Simulation summary

Task: estimate the WC result for an AuRh2La2(110) slab [Cmmm, orthorhombic] (7.6 Å thin film).
Answer: average DOS within approximately ±0.2 eV of the Fermi level 0.607 states/eV per atom

Q: What does LDA give for an In3Te(001) slab [Pnma, orthorhombic] (6.5 Å thin film)?
A: The average DOS within approximately ±0.2 eV of the Fermi level is 0.430 states/eV per atom.

Task: estimate the AM05 result for the (100) surface of Nb5Sn [Cmmm] (4.6 Å film).
Answer: average DOS within approximately ±0.2 eV of the Fermi level 0.891 states/eV per atom

Task: estimate the r²SCAN+SOC result for InRuLa [P-62m, hexagonal].
Answer: average DOS within approximately ±0.2 eV of the Fermi level 0.692 states/eV per atom

Task: estimate the r²SCAN+SOC result for a Rh3ZrY2(10-10) slab [P-3m1, trigonal] (4.1 Å thin film).
Answer: average DOS within approximately ±0.2 eV of the Fermi level 0.962 states/eV per atom

Q: What does rev-vdW-DF2 give for a two-dimensional (2D) nanosheet of InSb2Te4 [R-3m, rhombohedral] (2-layer-thick film)?
A: The average DOS within approximately ±0.2 eV of the Fermi level is 0.448 states/eV per atom.

Q: What does PBEsol give for a ScBa2O4(100) slab [I4/mmm, tetragonal] (6.2 Å thin film)?
A: The average DOS within approximately ±0.2 eV of the Fermi level is 1.074 states/eV per atom.

Q: What does r²SCAN+SOC give for the (100) surface of Hf2Zr2CN [Cmmm] (15.1 Å film)?
A: The average DOS within approximately ±0.2 eV of the Fermi level is 0.568 states/eV per atom.